Simulation summary

DFT (r2SCAN) run on Ca9In4H (I4/m) finished: plasma frequency = 1.81 eV, rms Fermi velocity = 2.30 ×10⁵ m/s, resistivity times mean free path = 37.7 ×10⁻¹⁶ Ω m², lowest plasma frequency = 1.56 eV, highest plasma frequency = 1.92 eV, resistivity times mean free path along best axis = 34.5 ×10⁻¹⁶ Ω m²
r2SCAN+U run on KBaMnO4 (Pnma) finished: volume = 16.6 Å³/atom
r2SCAN+rVV10 run on C12H16Cl2CuN4O8 (P-1) finished: other spins edge below the valence band top = 0.73 eV, other spins edge above the conduction band bottom = 1.01 eV
DFT (r2SCAN) run on Hg2CdO2(SeO4) (P-1) finished: bulk over shear modulus = 3.53, longitudinal sound speed = 3.43 km/s, transverse sound speed = 1.56 km/s, mean sound speed = 1.76 km/s, Debye temperature = 209 K, minimum lattice thermal conductivity = 0.58 W/(m K)